DFT results

| Compound | Space group | System | Theory | Result |
|---|---|---|---|---|
| BeIn2S4 | Fd-3m | - | HSE06 hybrid DFT | complexity factor of the holes in HSE06 17.4; hole mass in HSE06, in the lightest direction 1.54 mₑ; hole mass in HSE06, in the heaviest direction 1.54 mₑ; least vertical distance from the holes' band to the next, near its edge, in HSE06 0.00 eV; assured complexity factor of the holes in HSE06 1.9; assured density-of-states mass of the holes in HSE06 2.58 mₑ |
| Li2BeGeS4 | I-4 | - | HSE06 hybrid DFT | calculated band gap 3.89 eV |
| Al7CoO48W8Y8 | P1 | - | r2SCAN+rVV10 | density 6.76 g/cm³; energy above competing phases -13 meV/atom; cohesive energy 6.85 eV/atom |
| AlCOSc | R-3m | - | TASK | calculated excess of the least direct gap over the band gap in TASK 0.79 eV |
| CsF6Hg2 | Fm-3m | - | r2SCAN meta-GGA | density 6.18 g/cm³; energy above competing phases 31 meV/atom; cohesive energy 2.56 eV/atom; states at Fermi level 0.26 per eV per atom |
| HfCuSi | I4/mmm | (001) surface | r2SCAN meta-GGA | surface energy 1.99 J/m2 |
| Cd2ZnBe7Te10 | P-4m2 | - | r2SCAN+rVV10 | density 5.36 g/cm³; energy above competing phases 36 meV/atom; cohesive energy 3.26 eV/atom |
| BGe2Os3Sc3 | P-6 | - | r2SCAN meta-GGA | density 10.53 g/cm³; energy above competing phases 149 meV/atom; cohesive energy 6.18 eV/atom; states at Fermi level 0.30 per eV per atom |
| As5BrSr8 | I-4 | - | r2SCAN+rVV10 | net magnetic moment 0.00 μB/atom |
| Ta3W4B2 | Cmmm | spin-orbit: if heavy | the bands' velocities (r2SCAN, with PBEsol's spin-orbit correction) | plasma energy in r2SCAN, with any correction for spin-orbit coupling 3.78 eV |
| B2IrO6V | R-3 | - | r2SCAN+U | formation energy -2.16 eV/atom |
| BeCP2 | I-42d | - | HSE06 hybrid DFT | volume 12.0 Å³/atom |
| Li2Se2Sn2Te | R-3m | - | r2SCANh | calculated least direct gap 1.27 eV; calculated band gap with spin-orbit coupling 1.15 eV; density 5.08 g/cm³; energy above competing phases 64 meV/atom |
| In2S4Zn | P2/m | - | AMSET (on r2SCAN's bands) | mobility of electrons in the photodiode 163.8 cm²/(V s); mobility of holes in the photodiode 9.3 cm²/(V s) |
| AuLiTl | P6_3/mmc | - | r2SCAN meta-GGA | density 11.11 g/cm³; energy above competing phases 56 meV/atom; cohesive energy 2.66 eV/atom; states at Fermi level 0.30 per eV per atom |
| LuBO3 | R-3c | temperature: 300, grain: 20 | Boltzmann equation in PET-MAD, on a structure that the potential relaxed and DFT didn't | mean lattice thermal conductivity in grains of 20 nm at 300 K by the Boltzmann equation in a learned potential 3.26 W/(m K) |